{"formula": "CaY2Ni4In2", "sg": "#12", "xc": "r²SCAN", "mean net atomic charge of Ca from Bader analysis [e]": 1.38, "mean net atomic charge of Y from Bader analysis [e]": 1.56, "mean net atomic charge of Ni from Bader analysis [e]": -0.92, "mean net atomic charge of In from Bader analysis [e]": -0.42}
{"formula": "Co3TeO8", "sg": "#186", "xc": "r²SCAN+U shifted to the HSE06 gap", "ordinary refractive index at 589 nm": 2.44, "refractive index nc at 589 nm": 2.75}
{"formula": "Ti8FeAg3", "sg": "#123", "xc": "r²SCAN", "reflectance (λ = 450 nm) [%]": 58, "reflectance (λ = 550 nm) [%]": 60, "reflectance (λ = 633 nm) [%]": 61, "reflectance (λ = 650 nm) [%]": 61}
{"formula": "Ba3CaOs2O9", "sg": "#164", "xc": "r²SCAN shifted to the HSE06 gap", "refractive index in the long-wavelength limit": 2.41, "ion-clamped dielectric constant": 5.83, "optical constant n at 589 nm": 2.71, "long-wavelength refractive-index anisotropy": 0.004, "optical anisotropy Δn (589 nm)": 0.002, "E_onset (direct absorption, α = 1/μm) [eV]": 2.75}